[MS1] Zr2SeTe3 [Pm, No. 6] (remark: doubtful: it includes the strain energy of another functional's geometry): formation energy = -1.04 eV per atom
[PBEsol] Cr5V3 [P4/mmm, No. 123]: formation energy = -0.09 eV per atom
[PBEsol] CaMgPt2Al2 [P-3m1]: formation energy = -0.86 eV per atom
[LDA] Ge5Te6 [C2/m, No. 12] (remark: doubtful: it includes the strain energy of another functional's geometry): formation energy = -0.04 eV per atom
[PET-OMat-S (machine-learned potential)] Cu9Ag2AlNi3 [Cm, No. 8]: formation energy = 0.03 eV per atom
[WC] L12 CuAu3 (remark: doubtful: it includes the strain energy of another functional's geometry): formation energy = -0.01 eV per atom; vs observed: CuAu3 (phase not stated): formation enthalpy -16.1 kJ/mol, or -0.0417 eV/atom (298 K)
[PBEsol] GaSi2GeC3N [Pm, No. 6]: formation energy = -0.21 eV per atom
[HSE06] TiZrMg2O6 [R3, No. 146]: formation energy = -3.19 eV per atom
[PBEsol] Zn2Ni3Zr [P-3m1, No. 164]: formation energy = -0.34 eV per atom
[r2SCAN] Sc4Pd2Ag [R-3m]: formation energy = -0.56 eV per atom
[r2SCAN] Al3Zn6Au2AgLa12 [C2, No. 5]: formation energy = -0.42 eV per atom
[r2SCAN] CaAg2SnGe [Cmcm]: formation energy = -0.30 eV per atom